DFT results

[HSE06 hybrid DFT] Ge2NiY (No. 63), (001) slab, 8.3 Å thick layer: calculated band gap = 0.0 eV
[r²SCAN+rVV10] CoIr7Ru4 (No. 5): calculated band gap = 0.0 eV
[v2-sregTM] Pd2Au3Sn2 (C2/m): density of states within about 0.2 eV of the Fermi level = 0.280 states/eV per atom
[PET-OMat-S (machine-learned potential)] Al3As2InN2 (No. 156), (11-20) slab, 5.5 Å thick layer: surface energy = 0.5 J/m²
[AM05] BaIn6Zn (No. 123), neutral H interstitial defect (H(i)), 32-atom cell, chemical potentials of the pure elements (remark: doubtful: it includes the strain energy of another functional's geometry): defect formation energy = 0.4 eV
[PET-OMat-S (machine-learned potential)] Ge4IrPt3Sr2 (No. 21), La dopant on a Sr site (LaSr), substituted fraction x = 1/6: substitution energy = -0.9 eV
[r2SCAN meta-GGA] 4H-germanium, Ir on a lattice site (IrGe) (site 2 of 2), substituted fraction x = 1/32: substitution energy = 0.9 eV
[DFT-LDA] MoNi2 (I4/mmm), (001) surface, 10.7 Å film: work function = 4.6 eV
[GGA-PBEsol] Mg3Nb6O11 (No. 164), Al dopant on a Mg site (AlMg) (6-fold site), substituted fraction x = 1/6: substitution energy = 0.3 eV
[GGA-PBEsol] Ag2CuSe4Sn (No. 82), Co dopant on a Cu site (CoCu), substituted fraction x = 1/4: substitution energy = 0.2 eV
[PET-OMat-S (machine-learned potential)] AgIn2Sc3 (No. 164), (10-10) slab, 8.5 Å thick layer: surface energy = 1.1 J/m²
[GGA-PBEsol] MnFe2Ni3 (P4/nmm), (100) surface, 3.5 Å film: density of states within about 0.2 eV of the Fermi level = 1.029 states/eV per atom, largest spin moment on one atom = 3.854 μB
[r²SCAN+SOC] Nb6Mo5Rh (C2/m), neutral Mo vacancy (site 3 of 3), 24-atom cell, from the pure elements (remark: doubtful: it includes the strain energy of another functional's geometry): defect formation energy = 2.6 eV
[optB86b-vdW] MnTiW2 (No. 216), (110) slab, 4.3 Å thick layer: density of states within about 0.2 eV of the Fermi level = 1.060 states/eV per atom
[HSE06 hybrid DFT] Hg2Se4TeZn3 (No. 44): calculated band gap = 0.7 eV
[HSE06+BSE] Cs4O6SSe (No. 156): binding energy of the lowest direct exciton = 1.292 eV, energy of the lowest bright exciton = 3.916 eV, refractive index at 589 nm with excitons = 1.775
[r2SCAN meta-GGA] AgBr3Mn (No. 12): net moment = 1.0 μB per atom
[HSE06+D3(BJ)] Sb2Sc2Se3Te3 (No. 8): calculated band gap = 1.1 eV
[r²SCAN+D3(BJ)] P2S3 (P21/c): energy of formation = -0.3 eV per atom [experiment: P2S3 (phase not stated): formation enthalpy -19.2 kcal/mol (relative to white phosphorus)]
[r2SCAN meta-GGA] AgBO2 (C2/c), (001) surface, 7.6 Å film: surface energy = 0.7 J/m²
[HSE06 hybrid DFT] Al2SrTe4, (100)-oriented film, about 12 Å thick, orientation given in the ordered crystal's axes, with sulfur in place of the outermost tellurium: calculated smallest direct gap = 2.797 eV
[r2SCAN meta-GGA] clinopyroxene CaMnO6Si2 (remark: not the ground state): largest spin moment on one atom = 4.370 μB
[r2SCAN meta-GGA] Ag2CuPSe4 (No. 82), As dopant on a P site (AsP), substituted fraction x = 1/5: substitution energy = 0.3 eV
[rev-vdW-DF2] RhSnZr6 (No. 200), neutral Zr antisite on the Sn site (ZrSn), 32-atom simulation cell: density of states within about 0.4 eV of the Fermi level = 1.178 states/eV per atom